Crystal & Space group & Functional & Density of states within about 0.4 eV of the Fermi level [states/eV per atom] \\
\hline
MgTiNi4 & F-43m & r²SCAN+rVV10 & 0.784 \\